Simulation summary

LAK with a full core hole on r2SCAN geometries predicts that an O atom (neighbours Ga at 1.90 Å (which has 4 O), Ga at 2.06 Å (5 O), In at 2.17 Å (5 O), In at 2.27 Å (5 O); 3.26 Å from the defect) at an O vacancy (charge +2; the missing O was bonded to 1 In, 1 Ga and 2 Zn; nearest metals Zn at 2.1 Å, Zn at 2.2 Å, Ga at 2.2 Å, In at 2.3 Å and Ga at 2.9 Å) in InGaZnO₄ (amorphous, quench rate = 3 K/ps) (1 eV broadening, energies calibrated against the measured ZnO peak) (remark: not checked against measurements; a learned potential made the glass) has a peak absorption cross section at the oxygen K edge (1st peak out of 3) of 1.04 Mb, a maximum cross-section σ_max of O K-edge absorption peak 2 of 3 of 0.88 Mb and a peak absorption cross section σ_peak at the oxygen K edge (3rd peak out of 3) of 0.42 Mb.
LAK with a full core hole on r2SCAN geometries predicts that an O atom (neighbours Zn at 1.95 Å (which has 4 O), Zn at 2.12 Å (4 O), In at 2.13 Å (5 O), In at 2.15 Å (5 O)) in indium zinc oxide (amorphous, 1 In per 3 Zn) (defect-free, melt-quenched sample 3, broadened by 1 eV, energy scale aligned to the experimental peak of ZnO) (remark: not checked against measurements; a learned potential made the glass) has a peak absorption cross section at the oxygen K edge (1st peak out of 3) of 0.76 Mb, a maximum cross-section σ_max of O K-edge absorption peak 2 of 3 of 0.90 Mb and a peak absorption cross section σ_peak at the oxygen K edge (3rd peak out of 3) of 0.94 Mb.
r2SCAN with a full core hole gives an O atom (of a hydroxyl; neighbours Zn at 1.97 Å (which has 5 O), In at 2.31 Å (5 O), In at 2.34 Å (5 O); H at 0.998 Å; 1.0 Å from the defect) at interstitial H (charge +1; as a hydroxyl; nearest metals Zn at 2.3 Å, Zn at 2.3 Å, In at 2.6 Å, In at 2.9 Å and In at 3.0 Å) in amorphous phase of In-Ga-Zn-O with 3:1:2 cation stoichiometry (1 eV broadening, energies calibrated against the measured ZnO peak) (remark: not checked against measurements; a learned potential made the glass) a peak absorption cross section at the oxygen K edge (1st peak out of 4) of 0.86 Mb, a maximum cross-section σ_max of O K-edge absorption peak 2 of 4 of 0.97 Mb, a peak absorption cross section σ_peak at the oxygen K edge (3rd peak out of 4) of 1.20 Mb and an O K-edge absorption cross section at the 4th of 4 peaks of 0.33 Mb.
r2SCAN with half a core hole gives an O atom (neighbours Ga at 1.81 Å (which has 4 O), Zn at 1.93 Å (4 O), In at 2.09 Å (5 O)) in amorphous phase of In-Ga-Zn-O with 1:3:2 cation stoichiometry (defect-free, melt-quenched sample 4, broadened by 1 eV, energy scale aligned to the experimental peak of ZnO) (remark: not checked against measurements; a learned potential made the glass) a peak absorption cross section at the oxygen K edge (1st peak out of 3) of 1.19 Mb, a maximum cross-section σ_max of O K-edge absorption peak 2 of 3 of 0.68 Mb and a peak absorption cross section σ_peak at the oxygen K edge (3rd peak out of 3) of 0.51 Mb.
r2SCAN with a full core hole predicts that an O atom (neighbours Zn at 1.98 Å (which has 5 O), Zn at 2.05 Å (4 O), In at 2.08 Å (6 O), In at 2.11 Å (5 O)) in indium zinc oxide (amorphous, 1 In per 1 Zn) (defect-free, melt-quenched sample 2, broadened by 1 eV, energy scale aligned to the experimental peak of ZnO) (remark: not checked against measurements; a learned potential made the glass) has a peak absorption cross section at the oxygen K edge (1st peak out of 3) of 0.75 Mb, a maximum cross-section σ_max of O K-edge absorption peak 2 of 3 of 0.73 Mb and a peak absorption cross section σ_peak at the oxygen K edge (3rd peak out of 3) of 1.10 Mb.
r2SCAN with half a core hole gives an O atom (of a hydroxyl; neighbours In at 2.20 Å (which has 6 O), In at 2.27 Å (6 O), In at 2.37 Å (5 O); H at 0.977 Å; 0.98 Å from the defect) at interstitial H (charge +1; as a hydroxyl; nearest metals In at 2.5 Å, In at 2.7 Å, In at 2.7 Å, In at 2.9 Å and In at 3.2 Å) in indium gallium oxide (amorphous, 3 In per 1 Ga) (1 eV broadening, energies calibrated against the measured ZnO peak) (remark: not checked against measurements; a learned potential made the glass) a peak absorption cross section at the oxygen K edge (1st peak out of 3) of 1.26 Mb, a maximum cross-section σ_max of O K-edge absorption peak 2 of 3 of 0.96 Mb and a peak absorption cross section σ_peak at the oxygen K edge (3rd peak out of 3) of 0.52 Mb.
r2SCAN with half a core hole gives an O atom (of a hydroxyl; neighbours Zn at 2.05 Å (which has 4 O), In at 2.16 Å (6 O), In at 2.16 Å (6 O); H at 1.015 Å; 1.01 Å from the defect) at interstitial H (charge +1; as a hydroxyl; nearest metals Zn at 2.2 Å, Zn at 2.3 Å, In at 2.7 Å, In at 2.7 Å and In at 2.8 Å) in amorphous In-Ga-Zn oxide (In:Ga:Zn = 4:1:1) (1 eV broadening, energy scale calibrated to ZnO's measured peak) (remark: not checked against measurements; a learned potential made the glass; includes a lasting rearrangement of the glass) a peak absorption cross section at the oxygen K edge (1st peak out of 3) of 0.54 Mb, a maximum cross-section σ_max of O K-edge absorption peak 2 of 3 of 0.94 Mb and a peak absorption cross section σ_peak at the oxygen K edge (3rd peak out of 3) of 1.48 Mb.
LAK with a full core hole on r2SCAN geometries predicts that an O atom (neighbours Zn at 1.91 Å (which has 4 O), Zn at 1.98 Å (4 O), In at 2.10 Å (4 O); 1.74 Å from the defect) at an O vacancy (charge +2; the missing O was bonded to 2 In and 2 Zn; nearest metals In at 2.2 Å, Zn at 2.2 Å, Zn at 2.2 Å, In at 2.3 Å and Zn at 3.6 Å) in amorphous phase of In-Ga-Zn-O with 5:1:6 cation stoichiometry (1 eV broadening, energies calibrated against the measured ZnO peak) (remark: not checked against measurements; a learned potential made the glass; includes a lasting rearrangement of the glass) has a peak absorption cross section at the oxygen K edge (1st peak out of 4) of 0.98 Mb, a maximum cross-section σ_max of O K-edge absorption peak 2 of 4 of 0.51 Mb, a peak absorption cross section σ_peak at the oxygen K edge (3rd peak out of 4) of 0.47 Mb and an O K-edge absorption cross section at the 4th of 4 peaks of 0.49 Mb.
LAK with a full core hole on r2SCAN geometries predicts that an O atom (neighbours Zn at 1.95 Å (which has 4 O), In at 2.09 Å (6 O), In at 2.16 Å (6 O), In at 2.26 Å (6 O)) in amorphous phase of In-Ga-Zn-O with 2:1:2 cation stoichiometry (defect-free, melt-quenched sample 2, broadened by 1 eV, energy scale aligned to the experimental peak of ZnO) (remark: not checked against measurements; a learned potential made the glass) has a peak absorption cross section at the oxygen K edge (1st peak out of 2) of 1.02 Mb and a maximum cross-section σ_max of O K-edge absorption peak 2 of 2 of 0.85 Mb.
r2SCAN with a full core hole predicts that an O atom (neighbours Ga at 1.89 Å (which has 4 O), Ga at 1.92 Å (5 O), In at 2.29 Å (5 O), In at 2.30 Å (6 O)) in amorphous phase of In-Ga-Zn-O with 4:2:3 cation stoichiometry (defect-free, melt-quenched sample 1, broadened by 1 eV, energy scale aligned to the experimental peak of ZnO) (remark: not checked against measurements; a learned potential made the glass) has a peak absorption cross section at the oxygen K edge (1st peak out of 3) of 1.30 Mb, a maximum cross-section σ_max of O K-edge absorption peak 2 of 3 of 0.81 Mb and a peak absorption cross section σ_peak at the oxygen K edge (3rd peak out of 3) of 0.66 Mb.
r2SCAN with half a core hole gives an O atom (neighbours In at 2.04 Å (which has 5 O), In at 2.12 Å (6 O), In at 2.13 Å (5 O); 2.6 Å from the defect) at an O vacancy (charge +2; the missing O was bonded to 4 In; nearest metals In at 2.3 Å, In at 2.5 Å, In at 2.5 Å, In at 2.6 Å and In at 3.1 Å) in amorphous In₂O₃ (1 eV broadening, energies calibrated against the measured ZnO peak) (remark: not checked against measurements; a learned potential made the glass) a peak absorption cross section at the oxygen K edge (1st peak out of 4) of 1.16 Mb, a maximum cross-section σ_max of O K-edge absorption peak 2 of 4 of 0.87 Mb, a peak absorption cross section σ_peak at the oxygen K edge (3rd peak out of 4) of 0.69 Mb and an O K-edge absorption cross section at the 4th of 4 peaks of 0.48 Mb.
LAK with a full core hole on r2SCAN geometries gives an O atom (neighbours Zn at 1.95 Å (which has 4 O), Zn at 1.97 Å (3 O), Zn at 2.00 Å (4 O), In at 2.30 Å (5 O); 1.88 Å from the defect) at an O vacancy (charge +2; the missing O was bonded to 1 In and 3 Zn; nearest metals In at 2.0 Å, Zn at 2.4 Å, Zn at 2.4 Å, Zn at 2.5 Å and Zn at 3.1 Å) in amorphous In-Ga-Zn oxide (In:Ga:Zn = 1:1:4) (1 eV broadening, energy scale calibrated to ZnO's measured peak) (remark: not checked against measurements; a learned potential made the glass) a peak absorption cross section at the oxygen K edge (1st peak out of 4) of 1.09 Mb, a maximum cross-section σ_max of O K-edge absorption peak 2 of 4 of 0.74 Mb, a peak absorption cross section σ_peak at the oxygen K edge (3rd peak out of 4) of 0.52 Mb and an O K-edge absorption cross section at the 4th of 4 peaks of 0.50 Mb.
r2SCAN with half a core hole predicts that an O atom (neighbours Zn at 1.97 Å (which has 4 O), In at 2.13 Å (6 O), Ga at 2.15 Å (5 O), In at 2.21 Å (5 O)) in amorphous phase of In-Ga-Zn-O with 10:1:1 cation stoichiometry (defect-free, melt-quenched sample 2, broadened by 1 eV, energy scale aligned to the experimental peak of ZnO) (remark: not checked against measurements; a learned potential made the glass) has a peak absorption cross section at the oxygen K edge (1st peak out of 3) of 1.16 Mb, a maximum cross-section σ_max of O K-edge absorption peak 2 of 3 of 1.00 Mb and a peak absorption cross section σ_peak at the oxygen K edge (3rd peak out of 3) of 0.87 Mb.
LAK with a full core hole on r2SCAN geometries gives an O atom (neighbours Zn at 1.98 Å (which has 5 O), In at 2.02 Å (5 O), In at 2.15 Å (6 O); 3.02 Å from the defect) at an O vacancy (charge 0; the missing O was bonded to 2 In and 1 Ga; nearest metals Ga at 1.6 Å, In at 1.9 Å, In at 2.6 Å, Zn at 2.7 Å and Zn at 2.9 Å) in amorphous phase of In-Ga-Zn-O with 2:1:1 cation stoichiometry (1 eV broadening, energies calibrated against the measured ZnO peak) (remark: not checked against measurements; a learned potential made the glass) a peak absorption cross section at the oxygen K edge (1st peak out of 4) of 0.69 Mb, a maximum cross-section σ_max of O K-edge absorption peak 2 of 4 of 0.69 Mb, a peak absorption cross section σ_peak at the oxygen K edge (3rd peak out of 4) of 0.57 Mb and an O K-edge absorption cross section at the 4th of 4 peaks of 0.63 Mb.
LAK with a full core hole on r2SCAN geometries predicts that an O atom (neighbours Ga at 1.87 Å (which has 4 O), Zn at 1.98 Å (4 O), In at 2.14 Å (5 O), Zn at 2.31 Å (4 O)) in amorphous phase of In-Ga-Zn-O with 5:1:3 cation stoichiometry (defect-free, melt-quenched sample 4, broadened by 1 eV, energy scale aligned to the experimental peak of ZnO) (remark: not checked against measurements; a learned potential made the glass) has a peak absorption cross section at the oxygen K edge (1st peak out of 2) of 1.29 Mb and a maximum cross-section σ_max of O K-edge absorption peak 2 of 2 of 0.39 Mb.
LAK with a full core hole on r2SCAN geometries predicts that an O atom (neighbours Ga at 1.84 Å (which has 5 O), Ga at 1.86 Å (4 O), Ga at 1.97 Å (6 O)) in amorphous Ga₂O₃ (defect-free, melt-quenched sample 3, broadened by 1 eV, energy scale aligned to the experimental peak of ZnO) (remark: not checked against measurements; a learned potential made the glass) has a peak absorption cross section at the oxygen K edge (1st peak out of 2) of 1.27 Mb and a maximum cross-section σ_max of O K-edge absorption peak 2 of 2 of 0.95 Mb.
r2SCAN with half a core hole predicts that an O atom (neighbours Ga at 1.88 Å (which has 5 O), Zn at 1.92 Å (4 O), In at 2.10 Å (5 O)) in amorphous phase of In-Ga-Zn-O with 1:1:2 cation stoichiometry (defect-free, melt-quenched sample 1, broadened by 1 eV, energy scale aligned to the experimental peak of ZnO) (remark: not checked against measurements; a learned potential made the glass) has a peak absorption cross section at the oxygen K edge (1st peak out of 5) of 0.90 Mb, a maximum cross-section σ_max of O K-edge absorption peak 2 of 5 of 0.66 Mb, a peak absorption cross section σ_peak at the oxygen K edge (3rd peak out of 5) of 0.82 Mb, an O K-edge absorption cross section at the 4th of 5 peaks of 0.82 Mb and an O K-edge absorption cross section at the 5th of 5 peaks of 0.73 Mb.
r2SCAN with a full core hole gives an O atom (of a hydroxyl; neighbours Ga at 1.99 Å (which has 4 O), In at 2.24 Å (6 O), In at 2.25 Å (6 O); H at 0.988 Å; 0.99 Å from the defect) at interstitial H (charge +1; as a hydroxyl; nearest metals In at 2.6 Å, Ga at 2.6 Å, In at 2.7 Å, Ga at 2.7 Å and Ga at 3.0 Å) in amorphous phase of In-Ga-Zn-O with 2:2:1 cation stoichiometry (1 eV broadening, energies calibrated against the measured ZnO peak) (remark: not checked against measurements; a learned potential made the glass) a peak absorption cross section at the oxygen K edge (1st peak out of 2) of 1.17 Mb and a maximum cross-section σ_max of O K-edge absorption peak 2 of 2 of 1.11 Mb.
r2SCAN with half a core hole gives an O atom (neighbours Ga at 1.91 Å (which has 5 O), In at 2.09 Å (4 O), In at 2.13 Å (5 O); 3.06 Å from the defect) at an O vacancy (charge 0; the missing O was bonded to 2 In and 1 Ga; nearest metals In at 1.8 Å, In at 2.3 Å, Ga at 3.0 Å, Ga at 3.1 Å and Ga at 3.3 Å) in indium gallium oxide (amorphous, 1 In per 1 Ga) (1 eV broadening, energies calibrated against the measured ZnO peak) (remark: not checked against measurements; a learned potential made the glass) a peak absorption cross section at the oxygen K edge (1st peak out of 3) of 0.94 Mb, a maximum cross-section σ_max of O K-edge absorption peak 2 of 3 of 0.86 Mb and a peak absorption cross section σ_peak at the oxygen K edge (3rd peak out of 3) of 0.80 Mb.
r2SCAN with half a core hole predicts that an O atom (neighbours Ga at 1.81 Å (which has 4 O), Ga at 1.82 Å (4 O), Zn at 1.98 Å (4 O)) in amorphous In-Ga-Zn oxide (In:Ga:Zn = 1:2:1) (defect-free, quenched sample 4, 1 eV broadening, energy scale calibrated to ZnO's measured peak) (remark: not checked against measurements; a learned potential made the glass) has a peak absorption cross section at the oxygen K edge (1st peak out of 2) of 1.54 Mb and a maximum cross-section σ_max of O K-edge absorption peak 2 of 2 of 0.86 Mb.
LAK with a full core hole on r2SCAN geometries gives an O atom (neighbours Ga at 1.95 Å (which has 5 O), Zn at 2.00 Å (4 O), In at 2.10 Å (5 O), In at 2.35 Å (6 O)) in amorphous phase of In-Ga-Zn-O with 3:1:1 cation stoichiometry (defect-free, melt-quenched sample 2, broadened by 1 eV, energy scale aligned to the experimental peak of ZnO) (remark: not checked against measurements; a learned potential made the glass) a peak absorption cross section at the oxygen K edge (1st peak out of 2) of 1.29 Mb and a maximum cross-section σ_max of O K-edge absorption peak 2 of 2 of 0.71 Mb.